GGA-PBEsol run on Ag₂HgGeSSe₃ (Cm, no. 8), (010) slab, t_film = 12.4 Å finished: ionization potential (IP) = 5.8 eV
GGA-PBEsol run on LaO₂ (Immm, no. 71), (100) slab, t_film = 11.1 Å finished: ionization potential (IP) = 3.5 eV
HSE run on InGaSb₂ (Pmc2₁, no. 26), (110) slab, t_film = 11.6 Å finished: ionization potential (IP) = 4.9 eV
SCAN run on Ag2Al2SSe3 (C2), (100) surface, 16.3 Å film finished: ionization potential (IP) = 6.5 eV
HSE run on HgBiAs, slab model of the (112̄0) surface, approximately 8 Å thick (remark: doubtful: this k-mesh is coarse for a metal) finished: ionization potential (IP) = 4.6 eV
SCAN+rVV10 run on Sr4CaO5 (I4/m), (001) surface, 7.6 Å film finished: ionization potential (IP) = 3.9 eV
HSE run on MgHg₄STe₄ (I4̄m2, no. 119), (100) slab, t_film = 4.5 Å finished: ionization potential (IP) = 5.6 eV
GGA-PBEsol run on BaSrCa2Sb2O (I4mm), (100) surface, 4.8 Å film finished: ionization potential (IP) = 2.4 eV
GGA-PBEsol run on layered perovskite K₂NiF₄, (001) slab, t_film = 6.5 Å (remark: not the ground state) finished: ionization potential (IP) = 3.7 eV
HSE12s run on ScAlO₃ (P2₁/m, no. 11), (010) slab, t_film = 11.3 Å finished: ionization potential (IP) = 6.6 eV
optB86b-vdW run on Hf₂ZrS₃Se₃ (P31m, no. 157), two-dimensional structure, thickness of 3 layers finished: ionization potential (IP) = 6.0 eV
HISS run on RbAgS3 (C2/c), (001) surface, 14.0 Å film finished: ionization potential (IP) = 5.4 eV
GGA-PBEsol run on wurtzite AlP (P6₃mc, no. 186), (112̄0) slab, t_film = 15.4 Å finished: ionization potential (IP) = 5.7 eV
HSE run on In₂GaAs₃ (C222₁, no. 20), (110) slab, t_film = 5.7 Å finished: ionization potential (IP) = 4.7 eV
r²SCAN+D3(BJ) run on In₂SeS (P6₃mc, no. 186), two-dimensional structure, thickness of 2 layers finished: ionization potential (IP) = 6.0 eV
r²SCAN+D4 run on AgBi₂O₃F (P2₁/m, no. 11), (010) slab, t_film = 8.9 Å finished: ionization potential (IP) = 5.0 eV
r²SCAN run on Li₂BaSrSb₂ (P3̄m1, no. 164), (112̄0) slab, t_film = 4.8 Å finished: ionization potential (IP) = 3.2 eV
vdW-DF3-opt2 run on RbCaSb, slab model of the (100) surface, ≈11 Å thick, Ca → Mg substitution at the outermost Ca sites finished: ionization potential (IP) = 3.9 eV
vdW-DF-cx run on WMo₂S₅Te (Cm, no. 8), two-dimensional structure, thickness of 3 layers (remark: doubtful) finished: ionization potential (IP) = 3.8 eV
LDA run on anti-CdCl2-type Cs2O (R-3m), (11-20) surface, 8.3 Å film finished: ionization potential (IP) = 2.4 eV
HSE run on HNiOCl (P6₃mc, no. 186), (112̄0) slab, t_film = 5.0 Å finished: ionization potential (IP) = 7.6 eV
HSE06+D3(BJ) run on Pt₃TeSe₅ (R3, no. 146), two-dimensional structure, 1L (remark: doubtful) finished: ionization potential (IP) = 6.0 eV
LAK run on AgBGeO₄ (I4̄, no. 82), (100) slab, t_film = 9.7 Å finished: ionization potential (IP) = 5.6 eV
HSE run on BaO, slab model of the (101̄0) surface, approximately 8 Å thick finished: ionization potential (IP) = 3.5 eV
r²SCAN run on MgCdS₂ (Pna2₁, no. 33), (010) slab, t_film = 8.1 Å finished: ionization potential (IP) = 6.6 eV
TASK run on KBr₂ (C2/m, no. 12), (010) slab, t_film = 4.9 Å finished: ionization potential (IP) = 6.7 eV
GGA-PBEsol run on RbTlO (C2/m, no. 12), (010) slab, t_film = 11.0 Å finished: ionization potential (IP) = 3.1 eV
r²SCAN+D3(BJ) run on MgAu2F8 (C2/m), sheet, 1 layer finished: ionization potential (IP) = 8.5 eV
HSE run on Te₂SeO₇, two-dimensional structure finished: ionization potential (IP) = 9.0 eV
HSE run on SrBeSbH (P3m1, no. 156), (112̄0) slab, t_film = 4.2 Å finished: ionization potential (IP) = 4.6 eV
MGGAC run on InAl4Sb5 (I-4m2), (100) surface, 6.6 Å film finished: ionization potential (IP) = 5.4 eV
GGA-PBEsol run on SnTiO₃ (P2₁/m, no. 11), (010) slab, t_film = 5.6 Å finished: ionization potential (IP) = 5.4 eV